Relaxed structures from a DFT study of Mg substituting for Ni at the coincidence interface of NiAl(110) with O-terminated α-quartz SiO2(0001)

They can include metastable forms and reference structures, such as a clean host or a free molecule. Learned potentials proposed many of the starting structures, and made any amorphous part.

A periodic cell (Al92MgNi91O96Si40), relaxed in r2SCAN with the first 54 atoms held:
320
Lattice="8.5906 0 0 0 20.2483 0 -0.2055 -1.1179 22.9978" pbc="T T T"
Al 0.323 1.729 0.011
Al 5.979 9.548 0.025
Al 0.394 13.598 -0.001
Ni 4.376 11.595 0.145
Ni 4.623 15.631 0.084
Ni 7.573 15.771 0.084
Al 6.074 5.73 0.183
Ni 1.766 19.882 0.2
Ni 4.412 19.917 0.238
Ni 7.407 20.069 0.189
Ni 7.306 3.6 0.286
Ni 2.131 4.267 0.263
Ni 1.568 7.398 0.301
Ni 7.726 11.599 0.334
Ni 4.506 3.777 0.377
Ni 7.671 7.635 0.387
Ni 3.167 9.546 0.438
Ni 1.755 11.624 0.533
O 2.204 10.683 20.132
Si 1.721 12.199 20.113
Si 6.151 -0.818 20.418
Si 1.805 7.101 20.401
Si 5.924 9.851 20.381
Si 6.051 14.707 20.443
Si 1.688 17.089 20.406
Si 5.831 4.633 20.533
Si 1.35 2.234 20.606
O 5.475 0.411 21.19
O 1.165 8.38 21.202
O 6.087 8.532 21.294
O 2.344 15.921 21.348
O 1.01 3.581 21.419
O 5.422 11.062 21.354
O 6.557 13.489 21.383
O 5.229 15.69 21.448
O 6.41 18.176 21.432
O 2.326 6.003 21.451
Al 2.36 9.73 21.535
O 0.728 17.831 21.503
O 6.87 3.853 21.569
O 1.46 12.817 21.64
O 1.416 0.973 21.668
O 4.889 5.296 21.715
Al -0.101 4.444 22.546
Al 3.287 5 22.596
Al 5.874 12.322 22.563
Al 5.809 16.915 22.613
Al 5.644 0.659 22.918
Al 0.334 8.46 22.94
Al 3.006 16.685 22.894
Al 0.069 16.781 22.876
Al 2.833 0.674 22.972
Al 2.891 12.56 22.989
Ni 1.487 14.754 22.977
Ni 4.699 13.739 1.838
Ni 4.663 17.796 1.836
Ni 7.376 17.819 1.773
Ni 7.435 13.748 1.935
Al 3.178 15.752 1.949
Ni 1.739 17.776 1.901
Ni 7.421 1.654 1.995
Al 0.367 3.66 2.029
Al 3.205 7.742 2.043
Ni 7.493 9.668 2.03
Al 0.331 15.744 1.972
Al 6.059 15.766 1.983
Al 0.269 19.828 2.036
Ni 1.724 1.56 2.055
Ni 4.567 1.615 2.061
Ni 4.5 5.679 2.065
Ni 7.566 5.658 2.058
Al 6.013 7.655 2.071
Al 6.058 11.725 2.058
Ni 1.76 13.718 2.106
Al 3.127 19.818 2.115
Al 6.002 19.869 2.052
Al 3.118 3.601 2.247
Al 6.006 3.67 2.199
Ni 1.772 5.708 2.179
Ni 4.733 9.724 2.163
Al 3.27 11.707 2.243
Al 0.38 7.707 2.259
Ni 1.689 9.733 2.294
Al 0.287 11.737 2.316
Al 0.271 17.784 3.914
Al 3.191 17.784 3.941
Ni 4.619 7.663 4.05
Ni 1.753 15.766 3.967
Ni 4.627 15.786 4
Ni 7.464 15.777 4.005
Al 6.038 17.801 3.964
Ni 4.603 19.818 4.048
Ni 7.457 19.822 4.046
Al 0.282 1.61 4.068
Al 3.143 1.598 4.117
Al 6.038 1.612 4.09
Ni 7.501 3.639 4.106
Al 6.045 5.65 4.098
Al 0.324 5.662 4.137
Ni 7.451 7.666 4.088
Al 6.088 9.708 4.113
Al 0.305 13.771 4.139
Al 3.223 13.766 4.101
Al 6.049 13.777 4.069
Ni 1.687 19.827 4.052
Ni 1.686 3.633 4.171
Ni 4.595 3.628 4.161
Al 3.17 5.659 4.159
Ni 1.814 7.708 4.153
Al 0.293 9.721 4.191
Al 3.233 9.716 4.156
Ni 1.779 11.739 4.226
Ni 4.692 11.744 4.182
Ni 7.436 11.777 4.214
Ni 1.717 17.828 5.87
Al 3.137 15.775 6.048
Ni 4.579 17.822 6.006
Ni 7.492 17.779 5.987
Al 3.136 19.845 6.049
Ni 1.678 1.61 6.146
Ni 4.609 1.634 6.107
Ni 7.488 1.609 6.142
Ni 4.621 5.623 6.149
Ni 7.503 5.672 6.148
Al 0.326 7.701 6.122
Al 3.227 7.681 6.121
Al 6.041 7.659 6.092
Ni 4.683 9.697 6.135
Ni 7.455 9.716 6.131
Al 0.369 15.766 6.06
Al 6.04 15.786 6.07
Al 0.286 19.83 6.077
Al 6.044 19.831 6.053
Al 3.126 3.637 6.154
Al 6.075 3.629 6.159
Al 0.309 3.654 6.199
Ni 1.724 5.697 6.18
Ni 1.788 9.741 6.154
Al 0.296 11.754 6.234
Al 3.27 11.755 6.163
Al 6.071 11.776 6.231
Ni 1.761 13.725 6.213
Ni 4.651 13.785 6.184
Ni 7.475 13.778 6.251
Al 3.059 17.814 7.938
Ni 4.473 15.818 8.046
Ni 7.603 15.808 8.033
Al 0.367 17.801 7.959
Al 6.032 17.802 7.988
Ni 4.567 19.821 7.998
Ni 1.691 -0.384 8.148
Al 3.145 1.609 8.066
Al 6.047 1.564 8.101
Ni 4.549 3.629 8.121
Al 6.093 5.644 8.106
Al 3.173 5.663 8.131
Ni 1.824 7.715 8.081
Ni 4.639 7.666 8.129
Ni 7.436 7.685 8.064
Al 0.303 9.705 8.086
Al 3.289 9.713 8.081
Al 6.079 9.703 8.126
Ni 1.896 11.732 8.114
Ni 7.479 19.828 8.109
Al 0.282 1.617 8.197
Al 0.299 5.72 8.231
Al 3.252 13.75 8.217
Ni 7.554 3.648 8.25
Ni 1.727 3.655 8.288
Ni 4.703 11.77 8.275
Al 0.292 13.731 8.301
Ni 1.769 15.683 8.336
Ni 7.344 11.784 8.375
Al 6.045 13.89 8.379
Ni 6.04 15.98 9.807
Ni 4.485 17.816 9.756
Ni 7.504 17.892 9.808
Ni 4.582 1.647 9.933
Ni 1.817 9.686 9.864
Ni 1.808 1.632 10.015
Ni 1.805 5.668 10.014
Ni 4.673 5.737 9.96
Ni 0.331 7.656 9.988
Ni 4.688 9.624 9.992
Ni 7.539 9.649 10.009
Ni 1.693 17.867 9.986
Ni 5.917 -0.475 10.142
Ni 7.366 1.677 10.082
Al 5.977 3.647 10.062
Al 0.486 11.63 10.071
Ni 1.794 13.628 10.14
Al 3.265 -0.398 10.161
Ni 7.397 5.633 10.153
Al 6.132 7.706 10.213
Al 3.278 11.608 10.298
Al 0.225 15.916 10.253
Al 0.127 -0.327 10.351
Al 3.16 7.68 10.421
Al 3.274 15.847 10.379
Al 3.249 3.693 10.468
Al 0.376 3.615 10.6
Al 6.049 11.537 10.676
O 4.518 12.351 11.614
O 3.12 14.569 11.69
Al 5.962 17.682 11.658
Al 1.064 8.751 11.865
Al 5.535 0.994 12.004
O -0.03 15.352 12.008
O 7.304 11.901 12.056
O 3.616 4.125 12.234
Mg 0.092 13.427 12.174
Al 1.361 18.433 12.213
O 0.241 -0.406 12.294
O 0.615 4.198 12.285
Al 5.256 5.399 12.301
O 7.054 5.607 12.329
O 2.702 8.103 12.312
O 4.502 17.228 12.55
Si 3.923 13.509 12.639
O 7.074 1.482 12.679
O 0.351 9.762 13.043
O 7.098 17.415 12.973
O 2.713 19.173 12.995
O 4.43 1.706 13.137
O 4.888 6.873 13.099
Si 8.337 5.176 13.216
Si 7.961 10.982 13.269
Si 8.1 16.253 13.281
Si 8.228 0.66 13.4
Si 3.978 3.166 13.499
O 5.099 14.265 13.483
Si 3.755 7.862 13.551
Si 3.947 18.331 13.554
O 2.912 12.747 13.714
O 0.914 17.161 13.686
O 0.573 6.475 13.845
O 5.244 4.192 13.939
O 0.361 12.22 13.857
O 5.165 19.384 13.853
O 0.759 1.668 13.967
O 4.404 9.283 14.024
O 6.779 10.492 14.205
O 7.526 15.105 14.3
O 7.753 4.456 14.578
O 7.608 -0.193 14.651
O 2.892 3.091 14.683
O 2.952 7.2 14.782
Si 1.772 12.204 14.75
Si 6.042 14.553 14.784
O 3.354 17.55 14.872
Si 5.651 9.649 14.98
Si 6.134 -0.636 15.139
Si 1.788 17.302 15.135
Si 1.71 2.101 15.19
Si 6.285 4.359 15.217
Si 1.422 6.896 15.181
O 1.941 10.74 15.404
O 6.207 13.134 15.531
O 6.269 8.302 15.62
O 2.241 0.726 15.849
O 0.908 8.294 15.847
O 5.461 15.657 15.804
O 1.506 15.869 15.754
O 1.574 13.26 15.941
O 6.184 18.229 15.942
O 5.446 0.512 16.028
O 5.846 5.688 16.013
O 1.189 18.508 15.996
O 6.136 3.061 16.129
O 5.189 10.685 16.124
O 1.447 5.673 16.232
O 0.973 2.981 16.332
Si 1.511 9.634 16.55
Si 6.045 7.134 16.712
Si 5.69 12.111 16.687
Si 1.729 -0.445 16.829
Si 1.547 14.633 16.778
Si 5.771 16.922 16.783
Si 5.658 1.782 16.985
Si 1.242 4.354 17.14
O 2.822 9.272 17.421
O 4.369 12.694 17.39
O 0.349 10.267 17.482
O 7.38 7.039 17.626
O 4.747 7.481 17.601
O 0.479 0.063 17.695
O 4.25 2.137 17.691
O 6.911 11.938 17.707
O 0.198 14.672 17.658
O 2.886 14.798 17.657
O 7.083 16.65 17.684
O 4.439 17.161 17.669
O 3.001 19.379 17.71
O -0.119 4.608 17.994
O 6.79 1.427 18.057
O 2.577 4.178 18.072
Si 3.856 8.548 18.434
Si 8.046 11.135 18.52
Si 3.836 13.768 18.457
Si 8.157 15.855 18.57
Si 3.882 18.371 18.603
Si 8.062 0.739 18.75
Si 7.952 5.974 18.697
Si 3.612 3.139 18.779
O 0.823 16.735 19.081
O 4.818 9.602 19.193
O 0.367 12.273 19.239
O 5.126 14.425 19.15
O 5.209 19.073 19.155
O 0.648 6.57 19.434
O 0.217 1.943 19.517
O 4.866 3.87 19.506
O 3.039 7.704 19.553
O 7.332 10.206 19.629
O 2.915 13.118 19.582
O 6.738 5.664 19.714
O 7.594 -0.4 19.787
O 2.958 17.919 19.842
O 2.795 2.307 19.891
O 7.429 15.336 19.895

A periodic cell (Al92MgNi91O96Si40), relaxed in r2SCAN with the first 54 atoms held:
320
Lattice="8.5906 0 0 0 20.2483 0 -0.2055 -1.1179 22.9978" pbc="T T T"
Al 0.323 1.729 0.011
Al 5.979 9.548 0.025
Al 0.394 13.598 -0.001
Ni 4.376 11.595 0.145
Ni 4.623 15.631 0.084
Ni 7.573 15.771 0.084
Al 6.074 5.73 0.183
Ni 1.766 19.882 0.2
Ni 4.412 19.917 0.238
Ni 7.407 20.069 0.189
Ni 7.306 3.6 0.286
Ni 2.131 4.267 0.263
Ni 1.568 7.398 0.301
Ni 7.726 11.599 0.334
Ni 4.506 3.777 0.377
Ni 7.671 7.635 0.387
Ni 3.167 9.546 0.438
Ni 1.755 11.624 0.533
O 2.204 10.683 20.132
Si 1.721 12.199 20.113
Si 6.151 -0.818 20.418
Si 1.805 7.101 20.401
Si 5.924 9.851 20.381
Si 6.051 14.707 20.443
Si 1.688 17.089 20.406
Si 5.831 4.633 20.533
Si 1.35 2.234 20.606
O 5.475 0.411 21.19
O 1.165 8.38 21.202
O 6.087 8.532 21.294
O 2.344 15.921 21.348
O 1.01 3.581 21.419
O 5.422 11.062 21.354
O 6.557 13.489 21.383
O 5.229 15.69 21.448
O 6.41 18.176 21.432
O 2.326 6.003 21.451
Al 2.36 9.73 21.535
O 0.728 17.831 21.503
O 6.87 3.853 21.569
O 1.46 12.817 21.64
O 1.416 0.973 21.668
O 4.889 5.296 21.715
Al -0.101 4.444 22.546
Al 3.287 5 22.596
Al 5.874 12.322 22.563
Al 5.809 16.915 22.613
Al 5.644 0.659 22.918
Al 0.334 8.46 22.94
Al 3.006 16.685 22.894
Al 0.069 16.781 22.876
Al 2.833 0.674 22.972
Al 2.891 12.56 22.989
Ni 1.487 14.754 22.977
Ni 4.698 13.734 1.829
Ni 4.658 17.791 1.839
Ni 7.374 17.814 1.773
Ni 7.426 13.739 1.927
Al 3.172 15.746 1.944
Ni 1.734 17.771 1.903
Ni 7.422 1.651 2.001
Al 0.364 3.657 2.028
Al 0.326 15.737 1.972
Al 6.056 15.762 1.98
Al 0.269 19.821 2.042
Ni 1.721 1.561 2.057
Ni 4.564 1.609 2.067
Ni 4.497 5.673 2.066
Ni 7.557 5.652 2.063
Al 6.01 7.65 2.082
Al 3.199 7.736 2.054
Ni 7.482 9.664 2.05
Al 6.047 11.713 2.06
Ni 1.755 13.708 2.098
Al 3.121 19.813 2.119
Al 6 19.863 2.054
Al 3.117 3.596 2.247
Al 6 3.663 2.199
Ni 1.767 5.704 2.184
Ni 4.725 9.71 2.185
Al 3.268 11.691 2.244
Al 0.371 7.7 2.267
Ni 1.687 9.722 2.305
Al 0.282 11.722 2.315
Al 0.27 17.768 3.924
Al 3.176 17.773 3.946
Ni 1.749 15.749 3.961
Ni 4.615 15.777 3.989
Ni 7.453 15.754 4.007
Al 6.034 17.789 3.963
Ni 4.596 19.806 4.047
Ni 7.455 19.81 4.049
Al 0.28 1.594 4.077
Al 3.137 1.583 4.124
Al 6.033 1.598 4.095
Ni 7.496 3.618 4.101
Al 0.316 5.649 4.142
Al 6.037 5.637 4.105
Ni 7.439 7.65 4.108
Ni 4.613 7.651 4.074
Al 0.296 13.753 4.119
Al 3.214 13.75 4.083
Al 6.029 13.756 4.052
Ni 1.683 19.806 4.07
Ni 1.681 3.617 4.167
Ni 4.589 3.615 4.164
Al 3.163 5.649 4.164
Ni 1.799 7.696 4.173
Al 0.281 9.705 4.205
Al 3.222 9.697 4.184
Al 6.069 9.691 4.155
Ni 1.778 11.717 4.225
Ni 4.668 11.718 4.198
Ni 7.415 11.753 4.207
Ni 1.716 17.796 5.916
Al 0.351 15.749 6.048
Al 3.137 15.764 6.048
Ni 4.559 17.804 5.998
Ni 7.486 17.752 5.984
Ni 4.603 1.618 6.117
Ni 7.48 1.592 6.148
Ni 7.493 5.653 6.144
Al 3.205 7.666 6.148
Al 6.036 7.658 6.129
Al 6.018 15.76 6.056
Al 0.279 19.809 6.094
Al 3.132 19.83 6.065
Al 6.037 19.811 6.051
Ni 1.674 1.59 6.158
Al 0.303 3.635 6.198
Al 3.12 3.62 6.158
Al 6.067 3.616 6.163
Ni 4.612 5.613 6.15
Ni 1.712 5.673 6.18
Al 0.308 7.687 6.153
Ni 1.759 9.71 6.189
Ni 4.639 9.69 6.211
Ni 7.461 9.712 6.173
Al 0.296 11.731 6.216
Al 3.222 11.723 6.191
Al 6.042 11.752 6.235
Ni 1.768 13.717 6.166
Ni 4.604 13.759 6.158
Ni 7.458 13.754 6.188
Al 6.019 17.754 7.944
Ni 7.578 15.752 8.019
Al 0.332 17.788 7.986
Al 3.081 17.821 7.976
Ni 4.58 19.806 8.009
Al 3.142 1.588 8.08
Al 6.039 1.557 8.112
Ni 4.538 3.618 8.13
Al 6.086 5.637 8.106
Al 3.161 5.651 8.139
Ni 1.789 7.692 8.12
Ni 4.615 7.66 8.147
Ni 7.448 7.695 8.132
Ni 4.454 15.783 8.082
Ni 7.45 19.81 8.112
Al 0.279 1.595 8.207
Ni 7.547 3.631 8.243
Al 0.286 5.7 8.23
Al 0.296 9.7 8.177
Al 3.198 9.672 8.175
Al 6.076 9.719 8.161
Ni 1.813 11.701 8.172
Al 0.399 13.74 8.19
Al 3.175 13.731 8.217
Ni 1.685 19.843 8.178
Ni 1.722 3.64 8.286
Ni 4.614 11.73 8.28
Ni 7.418 11.786 8.298
Al 5.947 13.837 8.256
Ni 1.764 15.743 8.29
Ni 4.58 17.779 9.767
Ni 7.402 17.875 9.803
Ni 6.076 15.832 9.876
Ni 1.811 1.611 10.031
Ni 4.573 1.627 9.954
Ni 1.785 5.652 10.028
Ni 4.666 5.708 9.964
Ni 4.691 9.632 10.007
Ni 1.709 9.712 10.039
Ni 7.52 13.8 9.956
Ni 1.68 17.825 9.995
Ni 7.371 1.662 10.086
Al 5.976 3.621 10.06
Ni 7.399 5.597 10.146
Ni 0.335 7.627 10.059
Ni 7.463 9.6 10.09
Ni 5.913 -0.471 10.162
Al 3.282 -0.447 10.183
Al 6.092 7.658 10.209
Al 0.313 11.737 10.231
Al 0.101 -0.373 10.347
Al 3.254 11.533 10.318
Al 0.128 15.943 10.292
Al 3.145 7.68 10.402
Al 3.264 15.858 10.357
Al 3.247 3.681 10.491
Al 6.036 11.747 10.517
Al 0.388 3.598 10.61
O 4.557 12.389 11.617
O 7.542 11.192 11.67
O 3.089 14.571 11.744
Al 5.973 17.54 11.687
Al 5.563 0.962 12.032
Mg 1.206 13.653 12.032
O 0.282 15.367 12.1
Al 0.97 8.06 12.19
Al 1.414 18.45 12.219
O 0.275 -0.405 12.294
O 3.651 4.136 12.265
O 0.647 4.193 12.314
Al 5.272 5.389 12.283
O 7.081 5.615 12.305
O 2.796 7.983 12.285
Si 4.013 13.555 12.644
O 7.091 1.477 12.717
O 4.55 17.192 12.664
O 7.189 17.342 12.926
O 2.812 19.22 12.898
O 4.441 1.7 13.13
O 0.506 9.456 13.107
Si 8.151 10.726 13.129
Si 8.361 5.204 13.18
O 4.974 6.815 13.197
Si 8.232 16.236 13.308
Si 8.272 0.664 13.401
Si 4.028 3.162 13.515
Si 3.854 7.86 13.532
O 5.172 14.282 13.502
O 0.457 12.06 13.643
O 2.866 12.829 13.639
Si 4.005 18.388 13.558
O 0.656 6.623 13.685
O 0.974 17.26 13.731
O 5.248 19.431 13.818
O 0.812 1.682 13.939
O 5.321 4.16 13.944
O 4.513 9.296 13.924
O 6.913 10.469 14.111
O 7.613 15.154 14.36
O 7.811 4.625 14.609
O 7.68 -0.186 14.672
O 2.95 3.084 14.71
Si 1.746 12.178 14.681
O 2.988 7.306 14.784
Si 6.125 14.607 14.798
Si 5.751 9.678 14.894
O 3.378 17.727 14.921
Si 6.184 -0.585 15.134
Si 1.748 2.098 15.18
Si 6.332 4.414 15.227
Si 1.47 6.96 15.152
Si 1.836 17.36 15.179
O 1.974 10.753 15.4
O 6.309 8.335 15.604
O 6.263 13.201 15.569
O 1.616 15.877 15.706
O 2.241 0.712 15.843
O 1.473 13.273 15.824
O 5.486 15.719 15.777
O 0.91 8.305 15.864
O 5.49 0.597 15.974
O 5.84 5.726 16.015
O 5.254 10.74 15.998
O 6.181 18.296 15.965
O 1.454 5.663 16.093
O 1.189 18.489 16.106
O 6.25 3.12 16.155
O 0.989 2.991 16.301
Si 1.526 9.658 16.552
Si 6.055 7.177 16.703
Si 5.724 12.13 16.663
Si 1.542 14.624 16.711
Si 5.773 16.969 16.779
Si 1.733 -0.423 16.868
Si 5.691 1.84 16.969
Si 1.256 4.381 17.078
O 2.833 9.296 17.419
O 4.388 12.656 17.386
O 0.361 10.282 17.478
O 4.264 2.212 17.633
O 7.379 7.079 17.634
O 4.749 7.514 17.579
O 0.191 14.716 17.586
O 2.878 14.721 17.601
O 4.42 17.183 17.648
O 0.484 0.12 17.711
O 6.915 11.924 17.707
O 7.074 16.69 17.694
O 3.013 -0.81 17.753
O -0.104 4.662 17.918
O 2.584 4.231 18.023
O 6.766 1.432 18.079
Si 3.857 8.56 18.434
Si 3.843 13.738 18.443
Si 8.051 11.135 18.524
Si 8.155 15.866 18.549
Si 3.88 18.384 18.608
Si 3.603 3.176 18.745
Si 7.954 5.991 18.681
Si 8.048 0.758 18.769
O 5.114 14.42 19.15
O 0.826 16.725 19.081
O 4.819 9.61 19.193
O 0.369 12.28 19.236
O 5.219 19.063 19.154
O 0.649 6.567 19.433
O 0.18 1.965 19.548
O 4.845 3.887 19.51
O 3.034 7.702 19.537
O 7.336 10.201 19.629
O 2.92 13.107 19.576
O 6.745 5.641 19.689
O 7.595 -0.401 19.787
O 2.765 2.322 19.827
O 2.957 17.918 19.839
O 7.428 15.312 19.862

A periodic cell (Al92MgNi91O96Si40), relaxed in r2SCAN with the first 54 atoms held:
320
Lattice="8.5906 0 0 0 20.2483 0 -0.2055 -1.1179 22.9978" pbc="T T T"
Al 0.323 1.729 0.011
Al 5.979 9.548 0.025
Al 0.394 13.598 -0.001
Ni 4.376 11.595 0.145
Ni 4.623 15.631 0.084
Ni 7.573 15.771 0.084
Al 6.074 5.73 0.183
Ni 1.766 19.882 0.2
Ni 4.412 19.917 0.238
Ni 7.407 20.069 0.189
Ni 7.306 3.6 0.286
Ni 2.131 4.267 0.263
Ni 1.568 7.398 0.301
Ni 7.726 11.599 0.334
Ni 4.506 3.777 0.377
Ni 7.671 7.635 0.387
Ni 3.167 9.546 0.438
Ni 1.755 11.624 0.533
O 2.204 10.683 20.132
Si 1.721 12.199 20.113
Si 6.151 -0.818 20.418
Si 1.805 7.101 20.401
Si 5.924 9.851 20.381
Si 6.051 14.707 20.443
Si 1.688 17.089 20.406
Si 5.831 4.633 20.533
Si 1.35 2.234 20.606
O 5.475 0.411 21.19
O 1.165 8.38 21.202
O 6.087 8.532 21.294
O 2.344 15.921 21.348
O 1.01 3.581 21.419
O 5.422 11.062 21.354
O 6.557 13.489 21.383
O 5.229 15.69 21.448
O 6.41 18.176 21.432
O 2.326 6.003 21.451
Al 2.36 9.73 21.535
O 0.728 17.831 21.503
O 6.87 3.853 21.569
O 1.46 12.817 21.64
O 1.416 0.973 21.668
O 4.889 5.296 21.715
Al -0.101 4.444 22.546
Al 3.287 5 22.596
Al 5.874 12.322 22.563
Al 5.809 16.915 22.613
Al 5.644 0.659 22.918
Al 0.334 8.46 22.94
Al 3.006 16.685 22.894
Al 0.069 16.781 22.876
Al 2.833 0.674 22.972
Al 2.891 12.56 22.989
Ni 1.487 14.754 22.977
Ni 4.698 13.742 1.829
Ni 4.658 17.803 1.839
Ni 7.376 17.823 1.78
Ni 7.424 13.749 1.916
Al 3.176 15.757 1.946
Ni 1.735 17.779 1.902
Ni 7.419 1.659 1.997
Al 0.361 3.666 2.036
Al 3.199 7.742 2.044
Ni 7.484 9.673 2.036
Al 0.326 15.749 1.972
Al 6.055 15.774 1.981
Al 0.269 19.833 2.039
Ni 1.721 1.566 2.053
Ni 4.561 1.621 2.065
Ni 4.497 5.679 2.073
Ni 7.548 5.66 2.08
Al 6.005 7.657 2.072
Al 6.049 11.725 2.057
Ni 1.757 13.721 2.097
Al 3.121 19.824 2.116
Al 5.999 19.876 2.053
Al 6 3.675 2.206
Ni 1.765 5.71 2.191
Ni 4.726 9.723 2.167
Al 3.269 11.709 2.242
Al 3.111 3.607 2.251
Al 0.371 7.706 2.259
Ni 1.683 9.737 2.295
Al 0.281 11.741 2.311
Al 0.27 17.795 3.925
Al 3.179 17.794 3.945
Al 6.032 13.786 4.047
Ni 1.751 15.774 3.961
Ni 4.617 15.803 3.996
Ni 7.454 15.788 4.007
Al 6.034 17.814 3.966
Ni 4.591 19.824 4.046
Ni 7.453 19.838 4.044
Al 0.282 1.622 4.069
Al 3.134 1.607 4.124
Al 6.022 1.624 4.091
Ni 7.493 3.648 4.121
Al 6.029 5.655 4.125
Ni 1.801 7.71 4.147
Ni 4.609 7.674 4.055
Ni 7.434 7.663 4.087
Al 6.073 9.715 4.127
Al 0.297 13.781 4.11
Al 3.218 13.774 4.083
Ni 1.686 19.837 4.065
Ni 1.685 3.643 4.188
Ni 4.574 3.639 4.173
Al 0.319 5.668 4.162
Al 3.152 5.667 4.177
Al 0.272 9.727 4.184
Al 3.224 9.725 4.162
Ni 1.772 11.734 4.223
Ni 4.676 11.749 4.19
Ni 7.418 11.784 4.203
Ni 1.72 17.836 5.898
Al 0.356 15.79 6.049
Al 3.137 15.799 6.048
Ni 4.567 17.843 6.006
Ni 7.481 17.803 5.995
Al 6.03 19.852 6.049
Ni 7.471 1.63 6.114
Ni 4.585 1.655 6.119
Al 0.287 7.712 6.108
Al 3.218 7.705 6.109
Al 6.033 7.679 6.103
Ni 7.448 9.732 6.146
Ni 1.742 9.753 6.137
Al 6.026 15.808 6.062
Al 0.28 19.85 6.08
Al 3.132 19.868 6.069
Ni 1.681 1.631 6.164
Al 0.298 3.674 6.213
Al 3.119 3.66 6.194
Al 6.048 3.658 6.168
Ni 4.572 5.649 6.17
Ni 1.718 5.706 6.246
Ni 7.501 5.676 6.184
Ni 4.667 9.737 6.16
Al 0.289 11.773 6.217
Al 3.218 11.767 6.185
Al 6.06 11.793 6.233
Ni 1.769 13.748 6.155
Ni 4.619 13.794 6.164
Ni 7.457 13.805 6.167
Ni 4.582 -0.388 8.019
Ni 1.778 7.771 7.992
Ni 7.59 15.825 8.033
Al 0.355 17.832 7.967
Al 6.016 17.817 7.981
Al 3.075 17.871 7.966
Al 3.135 1.634 8.117
Al 6.046 1.617 8.077
Al 6.025 5.681 8.093
Ni 4.615 7.695 8.11
Ni 7.435 7.696 8.094
Al 0.295 9.751 8.12
Al 3.221 9.756 8.081
Al 0.358 13.786 8.147
Ni 4.473 15.855 8.059
Ni 7.456 19.85 8.098
Ni 1.671 -0.343 8.164
Al 0.242 1.646 8.167
Ni 4.545 3.676 8.186
Al 6.075 9.748 8.15
Ni 1.797 11.795 8.212
Ni 4.643 11.773 8.245
Al 3.215 13.788 8.2
Ni 1.696 3.677 8.322
Ni 7.518 3.721 8.253
Al 3.109 5.686 8.271
Al 0.351 5.757 8.346
Al 5.968 13.891 8.253
Ni 1.782 15.776 8.307
Ni 7.396 11.824 8.373
Ni 6.071 15.916 9.849
Ni 4.522 17.828 9.783
Ni 7.473 17.891 9.796
Ni 4.656 1.619 9.942
Ni 1.776 9.854 9.946
Ni 7.518 13.898 9.947
Ni 1.682 1.658 10.016
Ni 0.4 7.704 9.984
Ni 4.639 9.729 9.981
Ni 7.538 9.651 10.03
Ni 1.68 17.911 9.988
Ni 7.35 1.687 10.062
Al 5.987 3.677 10.149
Ni 7.274 5.735 10.065
Ni 4.67 5.771 10.057
Al 3.091 7.774 10.072
Ni 1.771 13.726 10.095
Ni 5.942 -0.472 10.167
Al 3.245 -0.376 10.175
Al 6.062 7.796 10.175
Al 3.256 11.719 10.323
Al 0.292 11.799 10.348
Al 0.246 15.956 10.314
Al 0.078 -0.324 10.392
Al 3.242 3.555 10.36
Al 3.273 15.883 10.398
Al 0.252 3.696 10.493
Al 6.046 11.753 10.596
O 4.538 12.405 11.616
O 3.126 14.595 11.679
Al 6.029 17.652 11.682
O 7.551 11.639 11.798
Al 1.116 8.873 11.89
O 0.115 15.355 11.985
Al 5.582 0.941 12.052
O 0.542 4.658 12.098
O 3.188 3.973 12.179
Mg 2.368 5.83 12.216
Al 1.357 18.439 12.247
O 0.25 -0.381 12.337
Al 5.57 5.662 12.261
O 4.54 17.248 12.539
O 2.433 8.001 12.673
Si 3.911 13.549 12.663
O 7.05 1.489 12.818
O 7.087 6.209 12.91
O 2.765 19.21 12.921
O 4.364 1.7 13.027
O 7.179 17.368 12.956
O 4.304 6.504 13.091
O 0.326 9.698 13.143
Si 8.177 16.171 13.246
Si 8.03 11.008 13.257
Si 3.921 3.16 13.386
Si 8.341 5.334 13.359
Si 8.255 0.679 13.459
O 5.096 14.3 13.492
Si 3.986 18.373 13.519
O 5.257 4.162 13.72
Si 3.663 7.833 13.709
O 2.922 12.736 13.704
O 0.972 17.179 13.683
O 5.232 19.424 13.798
O 4.547 9.157 13.906
O 0.792 1.72 13.979
O 0.953 6.253 14.03
O 0.329 12.164 13.968
O 6.712 10.586 14.063
O 7.547 15.139 14.338
O 7.759 4.348 14.526
O 7.669 -0.194 14.714
O 2.959 3.108 14.689
Si 1.756 12.218 14.739
Si 6.074 14.564 14.775
Si 5.718 9.664 14.912
O 3.392 17.633 14.854
Si 6.17 -0.639 15.13
Si 6.23 4.338 15.079
O 3.094 7.323 15.138
Si 1.833 17.323 15.125
Si 1.759 2.134 15.204
Si 1.556 6.924 15.425
O 2.018 10.757 15.428
O 6.199 13.14 15.526
O 6.338 8.327 15.593
O 5.83 5.715 15.831
O 5.458 15.646 15.814
O 1.588 15.897 15.763
O 2.263 0.751 15.859
O 0.896 8.32 15.904
O 1.619 13.275 15.946
O 6.172 18.219 15.911
O 5.45 0.503 16.005
O 6.013 3.081 16.034
O 1.222 18.524 15.992
O 5.2 10.672 16.058
O 1.028 3.034 16.336
O 1.501 5.74 16.497
Si 6.062 7.118 16.638
Si 1.543 9.681 16.567
Si 5.684 12.1 16.656
Si 1.746 -0.432 16.829
Si 1.575 14.646 16.77
Si 5.769 16.917 16.771
Si 5.651 1.789 16.94
Si 1.269 4.334 17.259
O 2.84 9.263 17.438
O 4.368 12.659 17.393
O 7.391 6.926 17.547
O 0.379 10.302 17.499
O 4.794 7.473 17.574
O 0.211 14.701 17.634
O 3.009 -0.846 17.727
O 0.489 0.076 17.685
O 4.264 2.099 17.708
O 6.899 11.914 17.688
O 2.898 14.794 17.68
O 7.076 16.673 17.689
O 4.434 17.173 17.654
O 6.837 1.49 17.975
O -0.112 4.54 18.09
O 2.599 4.129 18.169
Si 3.88 8.519 18.424
Si 8.043 11.15 18.521
Si 3.845 13.746 18.454
Si 8.156 15.864 18.559
Si 3.882 18.372 18.602
Si 8.063 0.764 18.721
Si 7.946 5.948 18.705
Si 3.644 3.076 18.826
O 0.816 16.745 19.086
O 4.824 9.577 19.197
O 5.132 14.404 19.153
O 5.21 19.069 19.159
O 0.356 12.287 19.255
O 0.624 6.585 19.444
O 0.23 1.953 19.502
O 4.902 3.816 19.525
O 3.047 7.663 19.529
O 7.331 10.212 19.63
O 2.926 13.104 19.589
O 6.712 5.683 19.71
O 7.573 -0.365 19.759
O 2.96 17.915 19.842
O 2.821 2.253 19.933
O 7.428 15.333 19.884
